Simulation summary

When Ga$_5$InS$_6$ (Cm, no. 8) is calculated with HSE06@PBE, the computed smallest direct gap is 2.372 eV.